Computed values

We ran PET-MAD-S 1.6 (machine-learned potential) on AlCu2 (space group P-3m1) and found that its formation energy is -0.21 eV/atom. Experiment gives AlCu2 (γ) a formation enthalpy of -68.9 kJ/mol, or -0.238 eV/atom.

We ran WC on AlLiS2 (space group I-42d) and found that its formation energy is -1.34 eV/atom.

We ran rVV10 on a freestanding sheet of AuAsTe (space group Pca21) (1 layer) and found that its formation energy is 0.09 eV/atom.

When a freestanding sheet of Hf3S2SeTe3 (space group R3) (1 layer) is calculated with r2SCAN+D3(BJ), the formation energy is -1.28 eV/atom.

We ran r2SCAN+D3(BJ) on AsP (space group C2/m) and found that its formation energy is 0.07 eV/atom.

When CuKTe (space group P63/mmc) is calculated with r2SCAN meta-GGA, the formation energy is -0.71 eV/atom.

We ran SevenNet-0 (machine-learned potential) on SnZnAsSb (space group I212121) and found that its formation energy is -0.13 eV/atom.

When Ag6GeSO8 (space group I41/amd) is calculated with MACE-MPA-0 (machine-learned potential), the formation energy is -0.88 eV/atom.

We ran DFT (PBEsol) on TiZrGeSi3 (space group C2) and found that its formation energy is -0.61 eV/atom.

We ran r2SCAN meta-GGA on RhIr4Mo5 (space group P4/mmm) and found that its formation energy is -0.28 eV/atom.

We ran PET-OMAD-S (machine-learned potential) on Cu2RhBa (space group R-3m) and found that its formation energy is -0.03 eV/atom.

We ran HSE06 hybrid DFT on B2NP (space group R3m) (remark: doubtful: it includes the strain energy of another functional's geometry) and found that its formation energy is -0.35 eV/atom.

We ran HSE06 hybrid DFT on LiAl4InS4Se4 (space group P-42m) and found that its formation energy is -1.07 eV/atom.

When LaFeIrSi2 (space group I-4m2) is calculated with PET-OMat-S (machine-learned potential), the formation energy is -0.84 eV/atom.

When Ag3Pt4Pd (space group Amm2) is calculated with r2SCAN meta-GGA, the formation energy is -0.05 eV/atom.

We ran DFT-LDA on galena (PbS) (space group Fm-3m) (remark: doubtful: it includes the strain energy of another functional's geometry) and found that its formation energy is -0.59 eV/atom. Experiment gives it a formation enthalpy of -100.4 kJ/mol, or -0.5203 eV/atom (298 K).

When Ir5VNb4 (space group P4/mmm) is calculated with PET-MAD-S 1.6 (machine-learned potential), the formation energy is -0.58 eV/atom.

When In2Se3S2 (space group Cm) is calculated with DFT-LDA (remark: doubtful: it includes the strain energy of another functional's geometry), the formation energy is -0.35 eV/atom.

We ran HSE06 hybrid DFT on Cs2AuCuSe2 (space group C2/m) and found that its formation energy is -0.88 eV/atom.

When Sc6Te3S2 (space group C2) is calculated with vdW-DF-cx (remark: doubtful: it includes the strain energy of another functional's geometry), the formation energy is -1.34 eV/atom.

When SnFe13Ge2 (space group P4/mmm) is calculated with r2SCAN meta-GGA, the formation energy is 0.00 eV/atom.

When Ag7AuCu (space group P312) is calculated with r2SCAN meta-GGA, the formation energy is 0.01 eV/atom.

When V3Ru2Fe2 (space group R-3m) is calculated with r2SCAN-L (remark: doubtful: it includes the strain energy of another functional's geometry), the formation energy is -0.17 eV/atom.

When Y3LaSi4 (space group Cm) is calculated with PET-OMat-S (machine-learned potential), the formation energy is -0.79 eV/atom.

We ran r2SCAN meta-GGA on GaSr2GeN (space group P21/m) and found that its formation energy is -0.82 eV/atom.

We ran DFT-LDA on NbMg2As3 (space group Cmc21) (remark: doubtful: it includes the strain energy of another functional's geometry) and found that its formation energy is -0.31 eV/atom.

We ran DFT (PBEsol) on Pt3Cu4Al (space group R3m) and found that its formation energy is -0.10 eV/atom.

When ZrTiCu (space group P4/nmm) is calculated with r2SCAN meta-GGA, the formation energy is -0.12 eV/atom.

When TiZrMg4O8 (space group P-1) is calculated with TM (remark: doubtful: it includes the strain energy of another functional's geometry), the formation energy is -2.93 eV/atom.

When HfBa2OS3 (space group Immm) is calculated with r2SCAN meta-GGA, the formation energy is -2.61 eV/atom.

When SnZrScC (space group P-6m2) is calculated with BEEF-vdW (remark: doubtful: it includes the strain energy of another functional's geometry), the formation energy is -0.77 eV/atom.

When Co2LaSiP (space group I4mm) is calculated with DFT-LDA (remark: doubtful: it includes the strain energy of another functional's geometry), the formation energy is -0.89 eV/atom.